Simulation summary

| Crystal | Symmetry | Method | Remark | Formation energy [eV/atom] |
|---|---|---|---|---|
| VSn2PtS8 | Cm, #8 | rVV10 | - | -0.56 |
| PtCu4Ni2 | P-1, #2 | PBEsol | - | -0.04 |
| LaYRuCu | F-43m, #216 | r2SCAN+SOC | doubtful: it includes the strain energy of another functional's geometry | -0.21 |
| RbMnVCl6 | P312, #149 | r2SCAN+rVV10 | doubtful: it includes the strain energy of another functional's geometry | -1.82 |